| compound | symmetry | system | method | remark | result |
|---|---|---|---|---|---|
| Co1 Pd7 Si4 | P-6 | - | r2SCAN meta-GGA | the magnetic order is undecided | magnetic moment 0.00 μ_B/atom |
| Mg3GePo4 | Pm-3m | (210) surface | r2SCAN meta-GGA | - | surface energy 0.34 J/m² |
| C1 Cu2 Sc1 W1 | C2/m | - | r2SCAN meta-GGA | - | volume per atom 13.2 A^3/atom |
| Ge1 W7 | Im-3m | - | r2SCAN meta-GGA | the magnetic order is undecided | maximum local magnetic moment 0.13 Bohr magnetons; magnetisation μ_0M 0.06 T; Fermi-level spin polarization magnitude 1 %; energy by which FM order is favored over the best competing order 2 meV per magnetic atom |
| Ir1 O6 V2 | C2/m | - | r2SCAN meta-GGA | - | maximum local magnetic moment 0.76 Bohr magnetons; magnetisation μ_0M 0.20 T; Fermi-level spin polarization magnitude 41 %; energy by which FM order is favored over the best competing order 7 meV per magnetic atom |
| Cu2PtRuO5 | P-1 | - | r2SCAN meta-GGA | - | maximum local magnetic moment 0.74 Bohr magnetons; magnetisation μ_0M 0.01 T; Fermi-level spin polarization magnitude 28 % |
| Ca2 Fe1 Nb1 O6 | P21/c | - | a test of r²SCAN's magnetic order (no splitting calculated) | not an altermagnet | mean AM spin splitting at the HSE06 level 0.000 eV |
| Co1 Cr2 Sc1 | Pmma | - | r2SCAN meta-GGA | - | magnetic moment 0.06 μ_B/atom |